a single W atom adsorbed at a close-packed step of V(110) was studied in r2SCAN+rVV10 (remark: the adatom is metastable, as it's lower once it enters or rearranges the surface), where its energy change on moving from the terrace to the foot of the step equals -0.810 eV.
The reaction Si-H* + Mg(EtCp)2 → Si-Mg(EtCp)* + EtCpH (ligand exchange on a hydrogen-ended surface) on Si(100)-(2×1), with one H on each dimer atom (1.18 nm² cell) was studied in r2SCAN+rVV10, where its ZPE(TS) − ZPE(adsorbed reactants) equals -0.07 eV, its ΔZPE‡ relative to the separated reactants equals -0.08 eV, its ΔZPE of adsorption prior to reaction equals -0.01 eV and its change in zero-point energy from isolated reactants to isolated products equals 0.06 eV.
HF2⁻-mediated Si–Si scission of SiF3-Si(SiH3)2GeH3 (a cluster representing SiGe) in aqueous medium (3 further explicit waters, etchant at 1 mol/L, associative path) was studied in ωB97M-V/SMD//B3LYP-D4 (remark: this method missed its lab check; no saddle was found, so a constrained structure stands in for it), where its electronic energy of the first transition state (Si-F bond formation) relative to the separated reactants equals -38.1 kJ mol⁻¹.
W_5 on θ-TaN(0001) terminated by 1 ML NH at the next N sites was studied in PBEsol (remark: an idealized termination; the same calculation in r2SCAN+rVV10 missed its lab check; reactions weren't searched for, so a lower one may exist), where its energy difference E(surface bonds broken) − E(lowest intact form) equals -6.79 eV.
Within r2SCAN+rVV10, the reaction Hf* + 4 F* + 3 Si(CH3)3(OCH3)(g) → Hf vacancy + HfF(OCH3)3(g) + 3 SiF(CH3)3(g) at a top Hf atom (originally bonded to 6 F; already out on the surface, 6.3 Å from its lattice site) on fluorinated monoclinic HfO2(-111), with 18.3 F per nm² (in a rebuilt form of the surface, 1.31 nm² cell) (remark: this method missed its lab check on which materials etch; the surface has many rebuilt forms, and lower ones may exist; the surface is metastable, as it has a lower form) is found to have an energy change of the overall reaction per etched atom of 2.27 eV.
Within binary-encounter-Bethe (BEB) theory on G0W0 levels//ωB97X-D3(BJ), gaseous Ta(SH)4 (name: tetrakis(sulfanyl)tantalum) (remark: not checked against measurements) is found to have an electron collisional ionisation rate coefficient in a Maxwellian plasma with kT_e = 2 eV of 1.1e-15 m³/s, an electron collisional ionisation rate coefficient in a Maxwellian plasma with kT_e = 3 eV of 7.6e-15 m³/s, an electron collisional ionisation rate coefficient in a Maxwellian plasma with kT_e = 5 eV of 4.3e-14 m³/s and an electron collisional ionisation rate coefficient in a Maxwellian plasma with kT_e = 10 eV of 1.9e-13 m³/s.
Within rev-vdW-DF2, the reaction Rh(EtCp)(cod)* → Rh(cyclo[CH2CH2CHCHCH2CHCHCH])(EtCp)* + H* on Rh(211) precovered with 7.9 O per nm² (1.78 nm² cell, cod: 1,5-cyclooctadiene) (remark: this method missed its lab check on clean surfaces' barriers; the layer rearranges into a higher form than its reference, and a lower one may exist; it binds differently on the clean surface) is found to have a ΔE_a,app (covered − clean), with gas-phase reference states of 2.37 eV.
Within r²SCAN, a single interstitial Li atom in a-Cu50Ta50 (relaxed from the largest voids, mean over sites) (remark: this method missed its lab check; a learned potential made the glass; single hops understate the barrier to diffusion) is found to have a min E_m (single hop) of 0.92 eV.